Calculated properties

PBE run on ordered Ga0.5Al0.5As0.25P0.75 (Fmm2, no. 42) finished: mixing energy relative to GaAlP2 and GaAlAs2 in the P-4m2 structure = 4.280 meV/atom
PET-MAD-S 1.6 (machine-learned potential) run on ordered Ga0.5Al0.5As0.75P0.25 (Fmm2, no. 42) finished: mixing energy relative to GaAlP2 and GaAlAs2 in the P-4m2 structure = 3.815 meV/atom